We ran HSE06 on Zn replacing Si in beta-SiC (remark: a charge may not be stable) and found that its luminescence band width at room temperature for capture of a hole by the defect with charge -2 is 0.36 eV. We ran DD-RSH-CAM on Na on Ga's site in zinc-blende GaP in F-43m and found that its FWHM at room temperature of the luminescence from electron capture by a centre of charge -1 is 0.26 eV. When interstitial As in h-BN in P63/mmc is calculated with HSE06 (remark: a lower state may be missing; this method missed its lab check on levels), the luminescence band width at room temperature for capture of a hole by the defect with charge -1 is 0.64 eV. We ran DD-RSH-CAM on N replacing O in wurtzite ZnO in P63mc, #186 (remark: this method missed its lab check on levels) and found that its luminescence band width at room temperature for capture of a hole by the defect with charge -1 is 0.55 eV. When a Si interstitial in C-type Y2O3 is calculated with DD-RSH-CAM (remark: a lower state may be missing; a charge may not be stable; this method missed its lab check on levels), the luminescence band width at room temperature for capture of a hole by the defect with charge +3 is 0.65 eV. We ran DD-RSH-CAM on interstitial Ag in Si2ON2 in Cmc21 (remark: a lower state may be missing; the carriers may be the host's own; a charge may not be stable; this method missed its lab check on levels) and found that its luminescence band width at room temperature for capture of a hole by the defect with charge 0 is 0.70 eV. We ran DD-RSH-CAM on vanadium (V, which isn't a vacancy) on Si's site in diamond cubic Si in Fd-3m (remark: not converged with the cell's size; this method missed its lab check on levels) and found that its FWHM at room temperature of the luminescence from electron capture by a centre of charge 0 is 0.24 eV. We ran HSE06 on interstitial Ni in tetragonal BaTiO3 in P4mm (remark: the perfect host is probably unstable at 0 K; a lower state may be missing; this method missed its lab check on levels) and found that its luminescence band width at room temperature for capture of a hole by the defect with charge +1 is 0.78 eV. When Zr replacing Y in yttrium aluminum garnet (Y3Al5O12) is calculated with HSE06 (remark: this method missed its lab check on levels), the luminescence band width at room temperature for capture of a hole by the defect with charge 0 is 0.67 eV. When Co replacing B in cubic BAs is calculated with DD-RSH-CAM (remark: this method missed its lab check on levels), the FWHM at room temperature of the luminescence from electron capture by a centre of charge 0 is 0.23 eV. We ran HSE06 on H on a lattice site in cubic diamond (C) (remark: this method missed its lab check on levels) and found that its FWHM at room temperature of the luminescence from electron capture by a centre of charge 0 is 0.28 eV. When a W interstitial in ordered Hf0.5Zr0.5O2 in P-1, #2 (atomically ordered alloy) is calculated with HSE06 (remark: a lower state may be missing; this method missed its lab check on levels), the FWHM at room temperature of the luminescence from electron capture by a centre of charge +4 is 0.64 eV. When Ir replacing In in cubic InP in F-43m, #216 is calculated with HSE06, the luminescence band width at room temperature for capture of a hole by the defect with charge 0 is 0.28 eV. When B replacing Si in β-Si3N4 is calculated with DD-RSH-CAM (remark: this method missed its lab check on levels), the FWHM at room temperature of the luminescence from electron capture by a centre of charge 0 is 0.76 eV. We ran DD-RSH-CAM on W replacing Hf in 1T-HfS2 and found that its luminescence band width at room temperature for capture of a hole by the defect with charge -1 is 0.36 eV. When W replacing Dy in Dy2O3 in Ia-3, #206 (8a site, CN = 6 (O), d_avg = 2.28 Å) is calculated with DD-RSH-CAM, the luminescence band width at room temperature for capture of a hole by the defect with charge +2 is 0.74 eV. When N replacing O in monoclinic ZrO2 in P21/c, #14 (at the 4e position, surrounded by 3 zirconium and 1 oxygen atoms averaging 2.21 Å away) is calculated with DD-RSH-CAM (remark: a charge may not be stable; this method missed its lab check on levels), the FWHM at room temperature of the luminescence from electron capture by a centre of charge 0 is 0.69 eV. When Mo replacing Hf in baddeleyite-type HfO2 is calculated with DD-RSH-CAM, the FWHM at room temperature of the luminescence from electron capture by a centre of charge +1 is 0.77 eV. We ran DD-RSH-CAM on Br replacing S in 2H-WS2 (remark: this method missed its lab check on levels) and found that its luminescence band width at room temperature for capture of a hole by the defect with charge 0 is 0.29 eV. When Pd replacing Ga in wurtzite GaN is calculated with HSE06, the luminescence band width at room temperature for capture of a hole by the defect with charge -1 is 0.46 eV. When Nb replacing In in ZnInGaO4 in R3m, #160 is calculated with DD-RSH-CAM, the luminescence band width at room temperature for capture of a hole by the defect with charge +1 is 0.71 eV. When Fe replacing Al in YAl3N4 in Cm, #8 (ordered compound, not a random alloy, Wyckoff site 2a, 4 × N at d_avg = 1.96 Å) is calculated with DD-RSH-CAM (remark: this method missed its lab check on levels), the luminescence band width at room temperature for capture of a hole by the defect with charge -1 is 0.62 eV. When a W interstitial in cubic CaF2 is calculated with HSE06 (remark: a lower state may be missing; this method missed its lab check on levels), the luminescence band width at room temperature for capture of a hole by the defect with charge +2 is 0.70 eV. We ran HSE06 on Au replacing Mg in rock-salt MgO and found that its luminescence band width at room temperature for capture of a hole by the defect with charge -1 is 0.74 eV.